{"compound": "In4Ga4S3Se5", "space_group": "Pm", "system": "neutral In vacancy (next to 1 Ga and 3 Se), 32-atom cell", "method": "PBE+D3(BJ)", "mean outward displacement of first-shell atoms from the defect site [Å]": -0.376, "maximum host-atom displacement [Å]": 1.428}
{"compound": "ordered BaGe₀.₅Si₀.₅(010)", "space_group": "Amm2", "system": "10.0 Å film", "method": "PBEsol", "density of states N(E) averaged over approximately EF ± 0.2 eV [states/eV per atom]": 0.751}
{"compound": "RuNi(110)", "space_group": "P4/mmm", "system": "16.5 Å film", "method": "PBEsol", "density of states N(E) averaged over approximately EF ± 0.2 eV [states/eV per atom]": 1.523}
{"compound": "SrCaTi₂O₆(100)", "space_group": "I4̄2m", "system": "5.5 Å film", "method": "r2SCAN", "theoretical bandgap [eV]": 3.6}
{"compound": "Y2Sc2InN5", "space_group": "I4/mmm", "system": "C substituting for N (next to 5 Sc and 1 Y), 10% C", "method": "PBE", "unit-cell edge length a [Å]": 3.358, "cell length c [Å]": 23.71, "average nearest-neighbor distance at the 6-coordinate dopant site [Å]": 2.366, "change in cell volume per atom [%]": 1.026}
{"compound": "chalcopyrite magnesium silicon diphosphide", "experimental value": "band gap = 2.03 eV (chalcopyrite)", "method": "HSE06@PBE", "theoretical direct band gap [eV]": 1.934}
{"compound": "Ta₃Nb₃C₄N₂", "space_group": "C2", "method": "PBEsol", "density of states N(E) averaged over approximately EF ± 0.4 eV [states/eV per atom]": 0.426}
{"compound": "NaLiCrO₄", "space_group": "Cmcm", "method": "PET-OMAD-S (machine-learned potential)", "mean atomic volume [Å³/atom]": 13}
{"compound": "NbMoCN", "space_group": "P3m1", "method": "PBE", "density of states N(E) averaged over approximately EF ± 0.4 eV [states/eV per atom]": 0.367}
{"compound": "HfZrBr8", "space_group": "P2", "system": "neutral Br vacancy (site 2 of 4), 30-atom cell", "method": "PBE+D3(BJ)", "net spin magnetization integrated over the cell [μ_B]": 1, "maximum atom-resolved spin moment [μ_B]": 0.328}
{"compound": "Fe₃Cu", "space_group": "Pm3̄m", "method": "EAM (force field)", "bulk modulus [GPa]": 111}
{"compound": "YSc₅N₆", "space_group": "C2/m", "method": "r2SCAN", "hole effective mass mh* harmonically averaged over directions [m_e]": 0.353}
{"compound": "W₂MoS₄Se₂", "space_group": "Cm", "system": "freestanding sheet, 1 layer", "method": "r2SCAN+D3(BJ)", "theoretical direct band gap [eV]": 1.792}
{"compound": "WMo2AlN4", "space_group": "Cm", "method": "PET-OMat-S (machine-learned potential)", "frequency of the lowest Γ-point optical mode (negative values denote imaginary frequencies) [cm-1]": 98.43}
{"compound": "InAlO₃", "space_group": "R3c", "system": "Si substituting for Al (SiAl), 1 in 8", "method": "PET-OMat-S (machine-learned potential)", "substitutional energy [eV]": 2.1}
{"compound": "TiIrO4", "space_group": "Cmmm", "system": "(010) surface, 12.9 Å film", "method": "revPBE", "remark": "doubtful: it includes the strain energy of another functional's geometry", "surface formation energy [J m-2]": 0.7}
{"compound": "ZrTiN2", "space_group": "Pmmn", "method": "PBEsol", "unit-cell edge length a [Å]": 3.099, "b lattice parameter [Å]": 4.415, "cell length c [Å]": 6.209}
{"compound": "InAl6", "space_group": "C2/m", "system": "(100) surface, 4.7 Å film", "method": "PBE", "remark": "doubtful: it includes the strain energy of another functional's geometry", "surface formation energy [J m-2]": 0.8}
{"compound": "BaSrZrTiO₆", "space_group": "Pm", "method": "PBE", "conduction-band effective mass [m_e]": 0.69}
{"compound": "orthorhombic Ag₃Sn", "experimental value": "formation enthalpy = -16.7 kJ/mol (ε, 298 K, nominal composition Ag0.744Sn0.256, tin solution calorimetry)", "method": "PBE", "ΔHf [eV per atom]": 0.0}
{"compound": "stannite CZGSe", "system": "Hg substituting for Cu (HgCu), 1 in 8", "method": "PBE", "substitutional energy [eV]": 0.6}
{"compound": "MgZn2O3", "system": "(010) film, about 15 Å thick ({110} on the underlying cubic axes)", "method": "PBEsol", "ionisation energy [eV]": 6.2}
{"compound": "ZnSb₂(001)", "space_group": "Pa3̄", "system": "9.8 Å film", "method": "r2SCAN+D4", "work function Φ [eV]": 4.2}
{"compound": "ordered Cs₀.₅Li₁.₅S", "space_group": "P3̄m1", "method": "PBE", "ΔHf [eV per atom]": -1.0}
{"compound": "α-Ga2O3", "space_group": "R-3c", "system": "(0001) surface, 4.5 Å film", "method": "PBE+D3(BJ)", "ionisation energy [eV]": 6.2}
{"compound": "AgIr₃", "space_group": "Pm3̄m", "method": "PET-OMat-S (machine-learned potential)", "ΔHf [eV per atom]": 0.5}
{"compound": "HfGe₃O₈", "space_group": "Cmmm", "system": "N substituting for O (NO) (site 1 of 3), 12.5% N", "method": "r2SCAN", "remark": "doubtful", "maximum atom-resolved spin moment [μ_B]": 0.651}
{"compound": "ZrTiO4", "space_group": "I-4m2", "system": "(100) surface, 7.8 Å film", "method": "PBEsol+U", "remark": "doubtful: it includes the strain energy of another functional's geometry", "surface formation energy [J m-2]": 0.8}
{"compound": "yttrium monoaluminate", "space_group": "Pnma", "method": "HSE06@PBE", "theoretical direct band gap [eV]": 7.711}
{"compound": "ordered W₀.₅Mo₀.₅Te₂", "space_group": "C2/m", "system": "freestanding sheet, 2 layers", "method": "PBE", "remark": "doubtful", "conduction-band effective mass [m_e]": 0.52}
{"compound": "B₂CTe", "space_group": "R3m", "system": "freestanding sheet, 4 layers", "method": "r2SCAN+rVV10+SOC", "density of states N(E) averaged over approximately EF ± 0.2 eV [states/eV per atom]": 0.225}
{"compound": "ordered CaSn₀.₅Ge₀.₅", "space_group": "Amm2", "system": "In substituting for Sn (InSn), 12.5% In", "method": "r2SCAN", "density of states N(E) averaged over approximately EF ± 0.4 eV [states/eV per atom]": 0.361}